| crystal | space group | system | method | remark | result | expt. |
|---|---|---|---|---|---|---|
| Ag2SiAs2 | #122 | - | MACE-MPA-0 (machine-learned potential) | - | E_form 0.01 eV per atom | - |
| VTiNb2O8 | #44 | - | HSE06 | - | DOS within ~0.4 eV of EF 0.143 states/eV per atom; DOS spin polarization near EF 96.37 %; largest atomic spin magnetic moment 1.765 μB | - |
| AlAgZr | #187 | (11-20) face, t_film = 11.2 Å | r2SCAN | - | WF 4.28 eV | - |
| ordered Mg0.4Cd0.6S0.8Se0.2 | #44 | substitutional phosphorus impurity at the sulfur site (site 2 of 4), substitution level 1/20 | HSE06 | - | energy of substitution 2.78 eV | - |
| Mn2Hg5 | P4/mbm | - | HSEsol | - | DOS within ~0.4 eV of EF 0.329 states/eV per atom; DOS spin polarization near EF -17.07 %; largest atomic spin magnetic moment 4.480 μB | ordered moment 4.5 μB (tetragonal, for Mn, 4.2 K) |
| Al2Cu2AgPt3 | #47 | neutral aluminum antisite on the copper site, relative to the pure elements, supercell of 32 atoms | r2SCAN | - | defect formation enthalpy ΔHf -0.96 eV | - |
| Bi2Pd3S2 | #199 | neutral palladium self-interstitial, relative to the pure elements, supercell of 28 atoms | PBEsol | - | defect formation enthalpy ΔHf 0.65 eV | - |
| ordered Zr0.5Ti0.5SnTe4 | #8 | - | r2SCAN+rVV10 | - | E_form -0.55 eV per atom | - |
| BaSbO2Cl | #63 | (100) face, t_film = 5.8 Å | HSE06 | - | ionization energy 6.67 eV | - |
| Ti2NbSiC4 | #6 | - | HSE06 | - | calculated VBM–CBM gap 0.00 eV | - |
| TiTa2Ru4Al | - | (110) film, about 9 Å thick | LDA | - | DOS within ~0.2 eV of EF 0.579 states/eV per atom | - |
| ordered Mg0.25Zn0.75Se0.75Te0.25 | #160 | (11-20) face, t_film = 10.3 Å | PBEsol | - | electron affinity 3.74 eV | - |
| ordered CaZn2Ga1.5Al0.5 | #21 | substitutional lead impurity at the gallium site (5-fold site), substitution level 1/9 | HSEsol | - | DOS within ~0.4 eV of EF 0.275 states/eV per atom | - |
| Nb2Ta6Ti | #164 | substitutional hafnium impurity at the niobium site, substitution level 1/8 | HSE06 | - | energy of substitution 0.50 eV | - |
| ZrScP2 | #166 | substitutional titanium impurity at the zirconium site, substitution level 1/7 | PET-OMat-S (machine-learned potential) | - | energy of substitution 0.72 eV | - |
| PtTa | #63 | - | PBEsol | - | cell volume per atom 16.3 Å³ per atom | - |
| vacancy-ordered double perovskite HfRb2Cl6 | #225 | neutral hydrogen interstitial, relative to the pure elements, supercell of 36 atoms | HSE06 | doubtful: it includes the strain energy of another functional's geometry | defect formation enthalpy ΔHf 3.15 eV | - |
| Sn2Pd4La | #136 | (001) face, t_film = 4.2 Å | PBEsol | - | DOS within ~0.2 eV of EF 1.023 states/eV per atom | - |
| AlPd5Pt2 | #55 | - | r2SCAN+SOC | - | DOS within ~0.4 eV of EF 0.958 states/eV per atom | - |
| Cu9NiPt2 | #164 | (0001) face, t_film = 18.8 Å | LDA | - | DOS within ~0.2 eV of EF 0.460 states/eV per atom | - |
| ordered HfS0.6SeTe0.4 | #156 | substitutional iodine impurity at the selenium site (site 2 of 5), substitution level 1/15 | rVV10 | - | energy of substitution 0.36 eV | - |
| RuCo2Ni2Al5 | P4mm | - | PBEsol | - | unit cell dimension a 2.910 Å; lattice parameter c 14.03 Å; ρ 6.586 g/cc; average nearest-neighbour interatomic distance 2.479 Å; minimum interatomic distance 2.449 Å | - |
| HfBa2OS3 | #71 | (010) face, t_film = 12.4 Å | HSE06 | - | ionization energy 4.73 eV | - |
| NiPdPtFe | #119 | (100) face, t_film = 3.8 Å | HSE06 | doubtful: it includes the strain energy of another functional's geometry | surface formation energy 1.78 J/m² | - |
| ordered In0.6Al0.4As0.2Sb0.8 | #5 | substitutional bismuth impurity at the antimony site (site 3 of 4), substitution level 1/12 | r2SCAN+SOC | doubtful: it includes the strain energy of another functional's geometry | energy of substitution 0.61 eV | - |
| Zr3Co2Si4 | #12 | substitutional hafnium impurity at the zirconium site (8-fold site), dopant: Hf, 11.1% | PBEsol | - | DOS within ~0.4 eV of EF 0.603 states/eV per atom | - |
| SnIn2CaTe4 | #10 | - | r2SCAN | - | DOS within ~0.4 eV of EF 0.421 states/eV per atom | - |
| AgP2F12 | - | 2D form | MS-PBEl | - | WF 9.46 eV | - |
| WTiO4 | P21 | (001) surface, 15.2 Å film | HSE06 | - | calculated minimum direct band gap 0.724 eV | - |
| PdCs2S2 | #71 | substitutional phosphorus impurity at the sulfur site, substitution level 1/14 | WC | doubtful | calculated largest energy gap near the Fermi level 0.629 eV | - |
| Zn3AgRh2 | #123 | - | PBEsol | - | DOS within ~0.4 eV of EF 0.311 states/eV per atom | - |
| NaBTiO4 | #82 | - | RS-DDH | - | calculated largest energy gap near the Fermi level 7.283 eV; calculated HOMO-LUMO energy gap ΔEHL 7.283 eV | - |